Within r²SCAN, the Ba/ZnS(110) interface is found to have an interface energy of -4.95 J/m².
Within r²SCAN, the WGe2/BeTe(110) interface is found to have an interface energy of 1.34 J/m².
Nb on 4H-SiC(000-1) was studied in r²SCAN, where its interface energy equals 0.58 J/m².
the CoSi2/Si(100) interface, with interfacial Te was studied in r²SCAN, where its interface energy equals 1.28 J/m².
Within r²SCAN, the La/AlGaN2(000-1) interface is found to have an interface energy of -0.87 J/m².
Within r²SCAN, the Zr5Si3/O-terminated diamond(111) interface is found to have an interface energy of -5.46 J/m².
Within r²SCAN, the Y5Si3/AlGaN2(000-1) interface is found to have an interface energy of 0.46 J/m².
the WSi2/Si(100) interface, with interfacial In was studied in r²SCAN, where its interface energy equals 1.72 J/m².
Within r²SCAN, LaZn5 on AlGaN2(10-10) is found to have an interface energy of 1.04 J/m².
the Ti/CdSe(10-10) interface was studied in r²SCAN, where its interface energy equals -0.68 J/m².
the Pt/Ge(110) interface was studied in r²SCAN, where its interface energy equals -2.14 J/m².
Within r²SCAN, NiGe on GaAs(001) is found to have an interface energy of 1.24 J/m².
Within r²SCAN, the Al/CdTe(001) interface is found to have an interface energy of 0.78 J/m².
Within r²SCAN, the NiSi/AlP(110) interface is found to have an interface energy of 1.41 J/m².
the RuAl/CdSe(0001) interface was studied in r²SCAN, where its interface energy equals 0.82 J/m².
Within r²SCAN, the ZrZn2/α-Ga2O3(0001) interface is found to have an interface energy of -3.39 J/m².
Ir on diamond(001) was studied in r²SCAN, where its interface energy equals 4.38 J/m².
the LaC2/AlGaAs2(110) interface was studied in r²SCAN, where its interface energy equals -0.83 J/m².
Within r²SCAN, the Sr/InP(100) interface is found to have an interface energy of -2.34 J/m².
Within r²SCAN, the WP2/6H-SiC(000-1) interface is found to have an interface energy of 1.54 J/m².
Within r²SCAN, the ZrSi/Si(100) interface, with interfacial Sb is found to have an interface energy of 1.59 J/m².
Within r²SCAN, the ZrGe/Si(100) interface is found to have an interface energy of 0.80 J/m².
Within r²SCAN, the WNi4/ZnO(000-1) interface is found to have an interface energy of 2.12 J/m².
Within r²SCAN, the Zr2Rh/Cd2SeTe(001) interface is found to have an interface energy of -0.47 J/m².
the Pt3Ga/4H-SiC(000-1) interface was studied in r²SCAN, where its interface energy equals 0.28 J/m².
Within r²SCAN, Cr3Ge on InAlAs2(001) is found to have an interface energy of 1.72 J/m².
Within r²SCAN, the NbRh/3C-SiC(100) interface is found to have an interface energy of 1.33 J/m².
Within r²SCAN, the Mg2La/InGaP2(001) interface is found to have an interface energy of -1.52 J/m².
Within r²SCAN, the CuGa2/c-BN(110) interface is found to have an interface energy of 3.61 J/m².
Within r²SCAN, Pt2Ge on GaAs(001) is found to have an interface energy of 0.56 J/m².
Within r²SCAN, the Gd5Si3/Si(100) interface, with interfacial Al is found to have an interface energy of 0.22 J/m².
Re2P on Si(110) was studied in r²SCAN, where its interface energy equals 1.24 J/m².